DFT results

[r2SCAN] Mn6GeSi (P4/mmm): average net Bader charge per Mn atom = 0.26 e, average net Bader charge per Ge atom = -0.81 e, average net Bader charge per Si atom = -0.75 e
[r2SCAN] Sr2AgSn (P4/mmm, tetragonal): average net Bader charge per Sr atom = 1.31 e, average net Bader charge per Ag atom = -1.19 e, average net Bader charge per Sn atom = -1.43 e
[r2SCAN] LaPdPtAl (P-6m2, hexagonal): average net Bader charge per La atom = 1.59 e, average net Bader charge per Pd atom = -1.20 e, average net Bader charge per Pt atom = -2.05 e, average net Bader charge per Al atom = 1.65 e
[r2SCAN] CuAgAu2 (Pmm2, orthorhombic): average net Bader charge per Cu atom = 0.34 e, average net Bader charge per Ag atom = 0.21 e, average net Bader charge per Au atom = -0.28 e
[r2SCAN] SrCo4In6 (Fmm2): average net Bader charge per Sr atom = 1.31 e, average net Bader charge per Co atom = -0.34 e, average net Bader charge per In atom = 0.01 e
[r2SCAN] KLa2NbO6 (C2/m, monoclinic): average net Bader charge per K atom = 0.84 e, average net Bader charge per La atom = 2.16 e, average net Bader charge per Nb atom = 2.71 e, average net Bader charge per O atom = -1.31 e
[r²SCAN+rVV10] C5H3N3O5 (Pna21, orthorhombic): average net Bader charge per C atom = 0.56 e, average net Bader charge per H atom = 0.32 e, average net Bader charge per O atom = -0.63 e, average net Bader charge per N atom = -0.20 e
[r2SCAN] CoPt15Zn4 (P4/mmm): average net Bader charge per Co atom = 0.80 e, average net Bader charge per Pt atom = -0.27 e, average net Bader charge per Zn atom = 0.81 e
[r²SCAN+rVV10] LiCaPaS4 (Imma, orthorhombic): average net Bader charge per Li atom = 0.91 e, average net Bader charge per Ca atom = 1.51 e, average net Bader charge per Pa atom = 2.36 e, average net Bader charge per S atom = -1.19 e
[r2SCAN] TiCo2Pt (P4/mmm, tetragonal): average net Bader charge per Ti atom = 1.51 e, average net Bader charge per Co atom = -0.10 e, average net Bader charge per Pt atom = -1.31 e
[r2SCAN] LiTlS2 (Pna21, orthorhombic): average net Bader charge per Li atom = 0.89 e, average net Bader charge per Tl atom = 0.96 e, average net Bader charge per S atom = -0.93 e
[r2SCAN] La6Mg2CoN (I4/m): average net Bader charge per La atom = 0.91 e, average net Bader charge per Mg atom = -1.01 e, average net Bader charge per Co atom = -1.61 e, average net Bader charge per N atom = -1.81 e
[r2SCAN] BaPtPb3 (I4mm, tetragonal): average net Bader charge per Ba atom = 1.29 e, average net Bader charge per Pt atom = -1.06 e, average net Bader charge per Pb atom = -0.08 e
[r2SCAN] NiPd5 (P4/mmm, tetragonal): average net Bader charge per Ni atom = 0.35 e, average net Bader charge per Pd atom = -0.07 e
[r2SCAN] La2NiScS5 (Cmc21, orthorhombic): average net Bader charge per La atom = 1.90 e, average net Bader charge per Ni atom = 0.46 e, average net Bader charge per Sc atom = 1.82 e, average net Bader charge per S atom = -1.22 e
[r²SCAN+rVV10] KYMgSe3 (Cmcm): average net Bader charge per K atom = 0.83 e, average net Bader charge per Y atom = 1.97 e, average net Bader charge per Mg atom = 1.63 e, average net Bader charge per Se atom = -1.48 e
[r2SCAN] Mg2Rh5Si2As (P4/mbm): average net Bader charge per Mg atom = 1.65 e, average net Bader charge per Rh atom = -0.95 e, average net Bader charge per Si atom = 0.81 e, average net Bader charge per As atom = -0.16 e
[r2SCAN] Mg6GaGe2 (Immm, orthorhombic): average net Bader charge per Mg atom = 1.51 e, average net Bader charge per Ga atom = -3.10 e, average net Bader charge per Ge atom = -2.99 e
[r²SCAN+rVV10] TaS2 (P63/mmc, hexagonal): average net Bader charge per Ta atom = 1.87 e, average net Bader charge per S atom = -0.93 e
[r²SCAN+rVV10] Ca3AtCl5 (Cmmm, orthorhombic): average net Bader charge per Ca atom = 1.60 e, average net Bader charge per At atom = -0.70 e, average net Bader charge per Cl atom = -0.82 e
[r2SCAN] Sc4P3S (Cmmm, orthorhombic): average net Bader charge per Sc atom = 1.71 e, average net Bader charge per P atom = -1.78 e, average net Bader charge per S atom = -1.47 e
[r²SCAN+U] PbFeP2O7 (P21/c): average net Bader charge per Pb atom = 1.57 e, average net Bader charge per Fe atom = 1.53 e, average net Bader charge per P atom = 3.87 e, average net Bader charge per O atom = -1.55 e
[r2SCAN] SrCaAl4 (F-43m, cubic): average net Bader charge per Sr atom = 1.19 e, average net Bader charge per Ca atom = 1.28 e, average net Bader charge per Al atom = -0.62 e
[r2SCAN] AgPtAuF6 (P-31c): average net Bader charge per Ag atom = 0.84 e, average net Bader charge per Pt atom = 1.96 e, average net Bader charge per Au atom = 0.82 e, average net Bader charge per F atom = -0.60 e
[r2SCAN] LaRh2GeN (Cmcm, orthorhombic): average net Bader charge per La atom = 1.73 e, average net Bader charge per Rh atom = -0.27 e, average net Bader charge per Ge atom = 0.18 e, average net Bader charge per N atom = -1.37 e
[r2SCAN] Ba5SrAu5 (C2/m, monoclinic): average net Bader charge per Ba atom = 1.11 e, average net Bader charge per Sr atom = 1.39 e, average net Bader charge per Au atom = -1.39 e
[r2SCAN] Y20Ge12C (P2/m, monoclinic): average net Bader charge per Y atom = 1.50 e, average net Bader charge per Ge atom = -2.23 e, average net Bader charge per C atom = -2.58 e
[r²SCAN+U] NiFe3V2(PO4)6 (P1): average net Bader charge per Ni atom = 1.46 e, average net Bader charge per Fe atom = 2.04 e, average net Bader charge per V atom = 2.18 e, average net Bader charge per P atom = 3.89 e, average net Bader charge per O atom = -1.47 e
[r2SCAN] NaDyS2 (R-3m, rhombohedral): average net Bader charge per Na atom = 0.87 e, average net Bader charge per Dy atom = 1.96 e, average net Bader charge per S atom = -1.42 e
[r2SCAN] SrZr5N7 (Cmcm, orthorhombic): average net Bader charge per Sr atom = 1.48 e, average net Bader charge per Zr atom = 2.24 e, average net Bader charge per N atom = -1.81 e
[r²SCAN+U] ZnFeIrO6 (P-31c, trigonal): average net Bader charge per Zn atom = 1.47 e, average net Bader charge per Fe atom = 1.96 e, average net Bader charge per Ir atom = 2.28 e, average net Bader charge per O atom = -0.95 e
[r2SCAN] Cs2HfF6 (P-3m1): average net Bader charge per Cs atom = 0.94 e, average net Bader charge per Hf atom = 2.88 e, average net Bader charge per F atom = -0.79 e